DFT results

Q: What does DFT-PBEsol give for KVBr6 (space group F-43m) (remark: doubtful: the gap is so narrow that the bands may be crossed or inverted)?
A: The calculated VBM–CBM gap is 0.14 eV.

Task: estimate the DFT-r2SCAN result for CaPb₂O₅ (space group P-1) (remark: doubtful).
Answer: hole effective mass mh* harmonically averaged over directions 1.805 m0

Task: estimate the EV93 result for GaAl₂P₃ (space group Cc).
Answer: hole effective mass mh* harmonically averaged over directions 0.342 m0

Task: estimate the LDA (VWN) result for Fe₂TlTe₃ (space group Cmcm) (spins up-up-down-down).
Answer: electronic density of states near the Fermi level (within about 0.4 eV) 0.796 states/eV per atom, largest on-site spin moment 1.734 μ_B and energy referenced to the calculation started from parallel spins -2.656 meV per Fe atom

Q: What does B3LYP give for PbGe₂SeTe₂ (space group I4/mmm)?
A: The calculated minimum direct band gap is 1.304 eV.

Q: What does DFT-r2SCAN give for Nb₁₅Co (space group Cmmm) (-0.8% uniaxial strain along [010])?
A: The distance from Nb to its farthest first-shell neighbor is 3.333 Å and the avg. transverse strain εT is 0.353 %.

Q: What does DFT-PBEsol give for CuAu₃Ag₂In₄Sn₂ (space group Amm2)?
A: The calculated VBM–CBM gap is 0.00 eV.

Task: estimate the DFT-PBEsol result for Hg₂Pt₂Ga (space group C2/c).
Answer: atomic volume 18.4 Å3/atom